First-principles data

With GGA-PBEsol, we obtain for Pt₃PdCoNiSi₃Ge₃ in Pm (1 + 1 superlattice) a N(E) within ~0.4 eV of E_F of 0.191 states/eV per atom.
Calculations on ZrNi₂SiGe in I4mm (3 + 3 superlattice) with SevenNet-l3i5 (machine-learned potential) yield a V/N of 14.5 Å^3/atom.